Computed values

rhombohedral Mg2Cd3S4Se (R3m), -0.75% biaxial strain in the (10-10) plane by HSE06 hybrid DFT → strain normal to the (10-10) plane 0.771 %
rhombohedral In3Al2AsSb4 (R3m), +1% biaxial strain in the (10-10) plane by DFT (PBEsol) → strain normal to the (10-10) plane -0.798 %
PdCoO2 delafossite, +0.8% biaxial strain in the (10-10) plane by r2SCAN meta-GGA → strain normal to the (10-10) plane -0.660 %
rhombohedral CdZnSeTe (R3m), -0.8% biaxial strain in the (10-10) plane by r2SCAN meta-GGA → strain normal to the (10-10) plane 0.734 %